DFT results

Compound; Symmetry; Case; Theory; Remark; Result
rutile TiO2; -; (111) film at -2% biaxial strain, space group C2/m, the ideal rutile cell's axes a ≤ b; PBEsol on r2SCAN+rVV10 geometries; this method missed its lab check; "high-frequency dielectric constant along a 7.52; b-axis optical permittivity 7.52; optical permittivity ε_∞ along c 8.72"
polar orthorhombic (Pca21) HfO2 with Al on 12.5% of the cation sites and compensating vacancies on 3.12% of the O sites, with the dopants filling adjacent cation planes in turn, normal to the polar phase's a axis; -; stress-free, Hf28Al4O62 cell, single domain, axis 1 the long one and 3 along the polarization as counted from fluorite; r2SCAN+rVV10; not checked against measurements; d33,f (clamped film, along c) -5.93 pm/V
removal of one fluorine atom from an isolated BF(OH)2 molecule to leave B(OH)2; -; -; B2GP-PLYP-D3(BJ)//ωB97X-D3(BJ); not checked against measurements; energy required to break the bond at T = 0 K 7.17 eV
zinc-blende AlAs; F-43m; Be on Al's site, charge -1, no free-carrier scattering, 1e20 defects/cm³; r2SCAN + T-matrix and Boltzmann transport; "this method missed its lab check on dopants that give free carriers; the defect's scattering is probably a little low"; "relative reduction in κ_ph (300 K) 24 %; defect-induced thermal resistivity at 300 K 3.1 m K/kW"
Ga2O3 in the amorphous phase; -; "Ga atom (neighbours O at 1.82, 1.83, 1.85 and 1.85 Å; nearest metal Ga at 2.96 Å; 2.15 Å from the defect) at an O vacancy holding one H (charge 0; as H on metal; the missing O was bonded to 3 Ga; nearest metals Ga at 2.2 Å, Ga at 2.4 Å, Ga at 2.6 Å, Ga at 3.1 Å and Ga at 3.3 Å)"; LAK on r2SCAN geometries; "not checked against measurements; a learned potential made the glass; the isotropic part lacks core polarization; this form is never the stable one in HSE06"; "⁶⁹Ga isotropic hyperfine coupling constant -17.0 MHz; principal hyperfine parameter A_ii(⁶⁹Ga), smallest by absolute value -16.4 MHz; ⁶⁹Ga hyperfine principal value (intermediate in magnitude) -16.7 MHz; ⁶⁹Ga HFC tensor principal value of greatest magnitude -17.8 MHz"
m-hafnium oxide; -; diffusion of interstitial fluorine, path: the lowest for long-range travel within one plane, charge -1; PBEsol; not checked against measurements; "lowest eigenvalue of the saddle-point elastic dipole tensor relative to the orientation-averaged ground state (positive for lattice expansion) 6.1 eV; second-largest eigenvalue of the migration dipole tensor P_sad − ⟨P_gs⟩, ground state averaged over its orientations, positive sign for dilation 13.7 eV; highest principal value of the activation elastic dipole tensor (saddle point minus orientation-averaged ground state, positive for expansion) 19.1 eV"
amorphous In2O3; -; O atom (bonded to 3 In at 2.05 to 2.08 Å), defect-free, quenched sample 2; LAK on r2SCAN geometries; "such values missed their lab check; a learned potential made the glass"; C_Q (e²qQ/h) of ¹⁷O 4.39 MHz
β-Si3N4(0001) with surface group densities of 6.0 nm⁻² (OH) and 6.0 nm⁻² (NH); -; "reaction N-H* + Hf(NMe2)4 → N-Hf(NMe2)3* + HNMe2 (Hf(NMe2)4 = tetrakis(dimethylamido)hafnium) at a full inhibitor layer of (dimethylamino)trimethylsilane (bound by SiMe3(NMe2) + H* → SiC3H9* + C2H7N; 2.0 per nm²), less one molecule per cell,, 1.50 nm² cell"; r2SCAN+rVV10; "not checked against measurements; other bonds change too; the slab has a lower form"; overall energy change of reaction from isolated reactants to isolated products -0.60 eV
LaRuGe3; I4mm; r2SCAN structure; r²SCAN; -; "ballistic-limit conductance per cross-sectional area, current crossing the (001) plane 0.503 ×10¹⁵ S/m²; ballistic-limit conductance per cross-sectional area, current crossing the (100) plane 0.343 ×10¹⁵ S/m²; ballistic-limit conductance per cross-sectional area, current crossing the (110) plane 0.334 ×10¹⁵ S/m²; ballistic-limit conductance per cross-sectional area, current crossing the (101) plane 0.383 ×10¹⁵ S/m²; ballistic-limit conductance per cross-sectional area, current crossing the (111) plane 0.359 ×10¹⁵ S/m²"
amorphous indium gallium zinc oxide with an atomic ratio of In:Ga:Zn = 3:2:1; -; "O atom (neighbours Ga at 1.89 Å (which has 4 O), Zn at 2.12 Å (4 O), In at 2.12 Å (5 O), In at 2.20 Å (5 O); 2.66 Å from the defect) at interstitial H (charge 0; as H on metal; nearest metals Zn at 1.7 Å, Ga at 2.5 Å, In at 2.8 Å, Ga at 2.9 Å and In at 2.9 Å)"; r²SCAN; "a learned potential made the glass; this form is never the stable one in HSE06"; "atomic s spin population ρ_s in the PAW sphere 0.002 electrons; p-electron spin moment of the atom within its PAW sphere 0.042 electrons"
one W adatom on W(110) with substitutional Al at x = 0.25 in the first atomic layer; -; -; r2SCAN+rVV10; the added element's arrangement is assumed; "shortest adatom–W bond length at the saddle point of the hop with the lowest activation energy 2.34 Å; perpendicular height at the transition state for the most favourable hop, referenced to the clean surface's highest atom 1.62 Å; q_Bader at the saddle point of the easiest hop -0.66 e; Hirshfeld spin moment (absolute value) of the diffusing adatom at the top of the lowest hopping barrier 0.69 μB"
pristine (100) facet of Cu; -; ordered monolayer of the thiol C10H5F17S (R-SH → RS* + ½ H2, R = 1H,1H,2H,2H-perfluorodecyl); BEEF-vdW on rev-vdW-DF2 geometries; "not checked against measurements; without the metal adatoms that real thiolates bind; a small difference, which magnifies errors"; "reaction energy ΔE_r per molecule inserted into the monolayer (from 2.25 to 2.63 molecules/nm², negative if downhill) -2.1 eV; reaction energy ΔE_r per molecule inserted into the monolayer (from 2.63 to 3.16 molecules/nm², negative if downhill) -1.9 eV"
TaN; P-6m2; B trapped at a vacancy of N; r2SCAN+rVV10 on rescaled r2SCAN geometries; not checked against measurements; "log10 of the vacancy-to-host-atom ratio at which half of the boron is trapped at 100 °C -104.6; log10 of the vacancy-to-host-atom ratio at which half of the boron is trapped at 400 °C -57.7; log10 of the vacancy-to-host-atom ratio at which half of the boron is trapped at 800 °C -36.0"
non-crystalline In-Zn oxide of metal composition In:Zn = 1:1; -; "O atom (bonded to 2 In and 2 Zn; 3.27 Å from the defect) (the lower in coupling of 2 such) at an O vacancy holding one H (charge +1; as H on metal; the missing O was bonded to 3 In and 1 Zn; nearest metals In at 2.0 Å, In at 2.3 Å, In at 2.5 Å, Zn at 2.6 Å and Zn at 2.6 Å)"; HSE06 on r2SCAN geometries; "such values missed their lab check; a learned potential made the glass; the sign means little, as η is near 1"; C_Q (e²qQ/h) of ¹⁷O 1.83 MHz
monoclinic ZrO2; P21/c; Mg on Zr's site, charge -2, atom: O with 2 Zr at 2.00 to 2.09 Å and 1 Mg at 2.08 Å, 2.1 Å from the defect; PBEsol ΔSCF on r2SCAN geometries; such values missed their lab check; "oxygen 1s core-electron binding energy minus its value at the same site in the defect-free lattice -0.79 eV; ΔE_B(O 1s) relative to the perfect-crystal O site average -1.01 eV"
gaseous SiMeEt; -; name: ethyl(methyl)silicon; PBE0-D3(BJ)//ωB97X-D3(BJ); this method's mean absolute error is over its lab check's limit; adiabatic electron affinity 0.60 eV